formula; symmetry; system; theory; remark; result
Zr2AuB2 (1 1 0); Cmmm; 6.1 Å thick film; optB88-vdW; -; workfunction 3.49 eV
ζ′-Au5Sn; -; Co incorporated on the Sn sublattice, 1 in every 4 substituted; DFT-PBEsol; doubtful; substitutional energy 1.55 eV
AuPb3 (1 0 1); I-42m; 8.0 Å thick film; MS-B86bl; doubtful: it includes the strain energy of another functional's geometry; γ_surf 0.35 J/m2
Hf6NiPd5Ga6; P-6; middle dopant–dopant configuration; TM; doubtful: it includes the strain energy of another functional's geometry; defect–defect interaction energy (negative if attractive) -0.032 eV
Hf6Zr2Mn; P-62m; Ta substituting for Zr, 1 in 6; DFT (LDA); -; mean density of states in a window of roughly ±0.4 eV centred on EF 1.166 states/eV per atom
Mg3Zn4O7; C2/m; neutral Zn-on-Mg antisite (site 1 of 2), calculated in a cell of 28 atoms; hybrid DFT (HSE06); -; "computed width of the largest electronic gap close to EF 3.727 eV; computed occupied-unoccupied gap 3.727 eV"
Na2ScSbS4; P2/m; -; TM; -; ΔHf -1.31 eV per atom
Sc3Zn2Ga; P-3m1; (11-20) surface, 9.3 Å film; LDA (VWN); doubtful: it includes the strain energy of another functional's geometry; γ_surf 1.56 J/m2
SrAg2S2 (0001); P-3m1; 20.7 Å thick film; HLE17; doubtful: the run may have ended in a false, metastable or unconverged electronic or spin state; electron affinity χ 3.86 eV
RbBS3; P21/c; (001) surface, 5.6 Å film; hybrid DFT (HSE06); -; computed band-gap energy 3.29 eV
Ta4VSi; Amm2; -; DFT (r2SCAN); -; ΔHf -0.16 eV per atom
La2Pd2SiAs; P-6m2; -; DFT-PBEsol; -; bulk modulus 101 GPa
CoAl2; P4/mmm; -; DFT (LDA); -; mean density of states in a window of roughly ±0.4 eV centred on EF 0.440 states/eV per atom
CaCu3Si4O12; Im-3; -; hybrid DFT (HSE06); -; "isotropic Poisson ratio (VRH) 0.224; speed of sound (longitudinal, polycrystalline) 9.956 km s⁻¹; polycrystalline shear wave velocity 5.938 km s⁻¹; θD^el 965.9 K"
Hf3PtS8; -; neutral S vacancy (site 4 of 4) in a sheet, 36-atom host supercell, chemical potentials taken from the elemental phases; PET-OMat-S (machine-learned potential); -; E_f 1.57 eV
Ti4Cu3PtAl8; I4/mmm; -; DFT-PBEsol; -; average volume per atom 14.5 Å3/atom
T′-lanthanum cuprate; -; Mo incorporated on the La sublattice, 1 in every 10 substituted; DFT-PBEsol; doubtful: the result may have an error that comes from the set-up or the analysis; max. atomic spin moment ms 0.415 Bohr magnetons
HfZrS2Se2; Pm; -; vdW-DF3-opt2; -; computed band-gap energy 0.61 eV
LaYAg2 (1 1 0); Fm-3m; 7.8 Å thick film; SOGGA; -; workfunction 3.03 eV
VIrRh2; P4/mmm; neutral vanadium vacancy, calculated in a cell of 32 atoms; DFT (r2SCAN); -; mean density of states in a window of roughly ±0.4 eV centred on EF 0.757 states/eV per atom
Li2AgBiCl6; R3; neutral Li self-interstitial, calculated in a cell of 30 atoms; vdW-DF-cx; -; "net magnetic moment of the simulation cell (spin only) 1 Bohr magnetons; max. atomic spin moment ms 0.704 Bohr magnetons"
Sr4CaTe5; I4/mmm; (110) surface, 6.6 Å film; N12; -; electron affinity χ 2.33 eV
Pt3Al; I4/mcm; Ge incorporated on the Pt sublattice (site 1 of 2), 16.7% Ge doping; HSE12s; -; mean density of states in a window of roughly ±0.4 eV centred on EF 0.344 states/eV per atom
RuSn8; P-62m; -; vdW-DF2; -; ΔHf 0.12 eV per atom